DFT results

Within WC, cubic YHg [No. 225] is found to have a density of states within about 0.2 eV of the Fermi level of 1.275 states/eV per atom, a mean Fermi velocity of 3.893 10⁵ m/s and an energy relative to the CsCl type structure of 270.2 meV/atom.
hexagonal CuCd4As3 [No. 187] was studied in rSCAN, where its density of states within about 0.2 eV of the Fermi level equals 0.276 states/eV per atom.
orthorhombic AlP3N4 [No. 25] was studied in PBE+D3, where its density of states within about 0.2 eV of the Fermi level equals 0.261 states/eV per atom.
orthorhombic TiGeSi [No. 22] (-2% uniaxial strain along [001]) was studied in DFT (PBE), where its density of states within about 0.2 eV of the Fermi level equals 0.348 states/eV per atom, its energy relative to the unstrained cell equals 6.676 meV/atom and its uniaxial stress, positive in tension equals -6.955 GPa.
rhombohedral Si5C3Ge2 [No. 160] (+1% biaxial strain in the (0001) plane, other dimensions held) was studied in GFN1-xTB (tight binding), where its density of states within about 0.2 eV of the Fermi level equals 0.179 states/eV per atom.
cubic NiPt [No. 221] was studied in r2SCAN meta-GGA, where its density of states within about 0.2 eV of the Fermi level equals 1.477 states/eV per atom.
orthorhombic Ta3Al5 [No. 47] was studied in optB86b-vdW, where its density of states within about 0.2 eV of the Fermi level equals 0.506 states/eV per atom.
AlCo [P4/nmm] was studied in DFT (PBE), where its density of states within about 0.2 eV of the Fermi level equals 0.699 states/eV per atom, its mean Fermi velocity equals 3.273 10⁵ m/s, its spin polarisation near the Fermi level equals -33.34 % and its largest spin moment on one atom equals 1.206 μB.
Within DFT (PBE), hexagonal Li6CO [No. 187] is found to have a density of states within about 0.2 eV of the Fermi level of 0.112 states/eV per atom.
Within DFT (PBEsol), a nanosheet of HfSTe (+0.5% biaxial strain in its plane) (remark: doubtful) is found to have a density of states within about 0.2 eV of the Fermi level of 0.210 states/eV per atom.
La6ZnAlC2 [P4/mmm] was studied in DFT (PBEsol), where its density of states within about 0.2 eV of the Fermi level equals 1.049 states/eV per atom.
Within rev-vdW-DF2, orthorhombic cobalt monoboride (CoB) [No. 62] (-1.5% biaxial strain in the (001) plane) (remark: doubtful) is found to have a density of states within about 0.2 eV of the Fermi level of 0.146 states/eV per atom.
WMo [Cmme] (-0.75% biaxial strain in the (001) plane) was studied in DFT (PBE), where its density of states within about 0.2 eV of the Fermi level equals 0.545 states/eV per atom, its mean Fermi velocity equals 7.466 10⁵ m/s, its energy relative to the unstrained cell equals 2.523 meV/atom and its mean in-plane stress, positive in tension equals -3.809 GPa.
Within DFT (PBEsol), monoclinic ZrW2TiSi4 [No. 6] (+1.5% biaxial strain in the (001) plane) is found to have a density of states within about 0.2 eV of the Fermi level of 0.663 states/eV per atom.
AlB2-type ScB2 [P6/mmm] was studied in DFT-LDA, where its density of states within about 0.2 eV of the Fermi level equals 0.310 states/eV per atom and its mean Fermi velocity equals 5.975 10⁵ m/s.
Within DFT (PBE), cubic MoPtSi [No. 216] (remark: doubtful) is found to have a density of states within about 0.2 eV of the Fermi level of 1.308 states/eV per atom.
Pt2Ni2GeSi3 [Pm] (+1.6% biaxial strain in the (001) plane) was studied in PW91, where its density of states within about 0.2 eV of the Fermi level equals 0.294 states/eV per atom.
Within r2SCAN meta-GGA, NdS [Fm-3m] is found to have a density of states within about 0.2 eV of the Fermi level of 1.353 states/eV per atom, a mean Fermi velocity of 2.002 10⁵ m/s, a spin polarisation near the Fermi level of 77.53 % and a largest spin moment on one atom of 2.996 μB.
rhombohedral silver bismuthate (AgBiO3) [No. 148] (-2.4% biaxial strain in the (0001) plane, other dimensions held) was studied in RPBE (remark: doubtful), where its density of states within about 0.2 eV of the Fermi level equals 0.209 states/eV per atom.
rhombohedral Zr4NbN5 [No. 166] was studied in DFT (PBEsol), where its density of states within about 0.2 eV of the Fermi level equals 0.362 states/eV per atom.
Within DFT (PBEsol), TiVGe4 [F222] (+1% uniaxial strain along [010]) is found to have a density of states within about 0.2 eV of the Fermi level of 0.453 states/eV per atom, an energy relative to the unstrained cell of 1.063 meV/atom and a uniaxial stress, positive in tension of 2.415 GPa.
Within DFT-LDA, trigonal Sc2VN3 [No. 164] is found to have a density of states within about 0.2 eV of the Fermi level of 0.270 states/eV per atom.
hexagonal tungsten monocarbide [No. 187] was studied in DFT-LDA, where its density of states within about 0.2 eV of the Fermi level equals 0.148 states/eV per atom.
Within DFT (PBEsol), orthorhombic MgNbSc2 [No. 25] (at 8 GPa) (remark: doubtful: the average over energy may be far from the value at the Fermi level itself, and can even change the other way) is found to have a density of states within about 0.2 eV of the Fermi level of 1.134 states/eV per atom.